First-principles data

outward carbon transport at the (100)-oriented rhodium surface, 1.7 C/nm², subsurface (≤ 2.15 Å deep) → surface, most stable site of each
functional: rev-vdW-DF2 + harmonic transition-state theory
log₁₀ rate constant (s⁻¹) at 200 °C: 7.5
log₁₀ rate constant (s⁻¹) at 300 °C: 8.5
log₁₀ rate constant (s⁻¹) at 400 °C: 9.2

P2* cracking to 2 atomic P* on an IrAl(110) slab with an Al/Ir mixed termination
functional: rev-vdW-DF2
remark: not checked against measurements; an adsorbate's atoms are at most weakly bonded to each other
reaction energy with each species adsorbed separately: -0.06 eV